First-principles data

Calculations on an O atom (in C2H8GaHfO3; bonded to H, Hf and Ga) of the adsorbed product of the step Hf-O-H* + GaMe3 → Hf-O-GaMe2* + CH4 (earlier: HfCl4 binds at O-H and loses Cl as HCl, then H2O replaces the grafted group's Cl with OH, releasing HCl (three times)) on hydroxylated α-cristobalite SiO2(101) (single silanols, 4.9 OH/nm²) (adsorbed at an areal density of 0.61/nm²) with HSE06 ΔSCF on r2SCAN+rVV10 geometries (remark: its lab check passed, but had no case like this; the product may have lower forms) yield an O 1s binding energy (referenced to the vacuum level of the adsorbate-free surface, calibrated to one measured line) of 538.26 eV and a ΔE_B(O 1s) relative to the substrate line of 0.31 eV.
With HSE06 ΔSCF on r2SCAN+rVV10 geometries, we obtain for a surface O atom (bonded to H and 2 Hf, and to Mo of the adsorbate; 0.2 Å above the adsorbate-free surface's top heavy atom) beside the adsorbed product of the step O-H* + MoO2Cl2 → O-MoO2Cl* + HCl on surface-hydroxylated m-HfO2(001) (7.6 OH_br/nm²) (adsorbed at an areal density of 0.95/nm²) (remark: its lab check passed, but had no case like this; the product may have lower forms) an O 1s binding energy (referenced to the vacuum level of the adsorbate-free surface, calibrated to one measured line) of 537.38 eV and a ΔE_B(O 1s) relative to the substrate line of 2.07 eV.
With r2SCAN ΔSCF on r2SCAN+rVV10 geometries, we obtain for a surface O atom (bonded to 3 Al; 3.3 Å below the adsorbate-free surface's top heavy atom) beside intact adsorbed CF2 on a-Al2O3 functionalized with OH at 7.2 groups/nm² (adsorbed at an areal density of 0.90/nm²) (remark: its lab check passed, but had no case like this; one small patch, and a learned potential made the glass; the surface is metastable, as it has a lower form; at best metastable, as a reacted form is lower; a bond of the surface opens) an O 1s binding energy (referenced to the vacuum level of the adsorbate-free surface, calibrated to one measured line) of 536.96 eV, a ΔE_B(O 1s) relative to the substrate line of 0.93 eV, an O 1s initial-state shift vs. the substrate line of 0.91 eV and a screening component of the substrate-referenced oxygen 1s binding-energy shift of 0.02 eV.